DFT results

Within HSE06, Hf2MoPd(110) surface (P4/mmm) (9.3 Å film) is found to have an average DOS within approximately ±0.2 eV of the Fermi level of 0.675 states/eV per atom.

Mg3Ga2Al (Ibam) was studied in PET-OMat-S (machine-learned potential) (remark: without LO-TO splitting), where its highest phonon wavenumber at q = 0 (without LO–TO splitting) equals 315 cm^-1.

CaAg2GeS4(100) surface (I222) (10.2 Å film) was studied in PBEsol, where its VBM depth below vacuum equals 5.40 eV.

Within r2SCAN, BaCa3Pd(100) surface (I4mm) (8.6 Å film) is found to have a WF of 2.64 eV.

Within r2SCAN, TaVGe(100) surface (P4/nmm) (8.9 Å film) is found to have an average nearest-neighbor distance of 2.556 angstrom, a film thickness measured between the outermost atomic centers of 7.563 angstrom and a shortest interatomic contact of 2.485 angstrom.

A neutral Al-site vacancy (site 1 of 2) in HgAl2SeTe3 (P1) (35-atom cell) was studied in HSE06, where its average outward displacement of the defect's nearest neighbors equals -0.475 angstrom and its maximum atomic displacement in the host lattice equals 0.893 angstrom.

N substituting for P in rock-salt InP (Fm-3m) (1 in 16) was studied in MACE-MPA-0 (machine-learned potential), where its ΔE_sub equals 1.17 eV.

A neutral Mo vacancy (site 4 of 4) in Mo2S3Te (Pmm2) (24-atom cell) was studied in DD-RSH-CAM, where its maximum local spin moment equals 0.509 μB.

Y8Bi2Te3S3 (C2/m) was studied in r2SCAN, where its mean Te–neighbor distance (6 nearest neighbors) equals 3.088 angstrom and its mean S–neighbor distance (6 nearest neighbors) equals 2.924 angstrom.

Cu8Se (I4/mmm) was studied in HSE06, where its average DOS within approximately ±0.2 eV of the Fermi level equals 0.231 states/eV per atom.

Within PET-OMat-S (machine-learned potential), a substitutional Au impurity at the W site in hP12-tungsten diboride (P63/mmc) (1 in 16) is found to have a ΔE_sub of 3.74 eV.

Within PBEsol, PtAu4Ag4(001) surface (I4/mmm) (4.1 Å film) is found to have a surface energy per unit area of 1.26 J m⁻².